Simulation summary

hydroxylated m-HfO₂(1̄11) with terminal and bridging OH coverages of 2.3 and 2.3 nm⁻², surface Hf atom (bonded to 6 O, and to Cl of the adsorbate; 1.9 Å below the adsorbate-free surface's top heavy atom; one of 2 alike) beside intact adsorbed MoOCl4, adsorbate coverage of 0.76 per nm² by PBEsol ΔSCF on r2SCAN+rVV10 geometries (remark: its lab check passed, but had no case like this; partly dissociated, with a bond stretched by over 18%; a bond of the surface opens; less sure for a transition metal in a compound) => ΔE_B(Hf 4f7/2) relative to the substrate line -0.08 eV
Si(100)-(2×1), with one NH2 and one H on each dimer, and every NH2 on the same side of the row, Hf atom (bonded to 4 Cl, and to 2 N of the surface) of intact adsorbed HfCl4, coverage 0.85 per nm² by r2SCAN ΔSCF on r2SCAN+rVV10 geometries (remark: not checked against measurements; less sure, as electrons probably drifted into a level that the hole pulls down; less sure for a transition metal in a compound) => Hf 4f7/2 chemical shift referenced to the hafnium atom bonded to 4 Cl in the free HfCl₄ molecule -3.05 eV, final-state term of ΔBE(Hf 4f7/2) vs. gas-phase HfCl₄ (reference Hf bonded to 4 Cl) -1.48 eV